Computed values

compound & symmetry & case & method & remark & local spin population from Voronoi analysis [electrons] & d contribution to the site's PAW-sphere spin magnetisation [electrons] \\
\hline
monoclinic HfO2 & P21/c & S on O's site next to Ti on Hf's site, charge +1, spin 1/2, on the O site with 3 Hf at a mean 2.08 Å, about C1 symmetry, nucleus: Ti with 6 O at 1.87 to 2.45 Å and 1 S at 2.32 Å, part of the defect, 2.32 Å from the atom with the most spin & DFT-HSE06 & this charge is never the stable one & 0.011 & 0.011 \\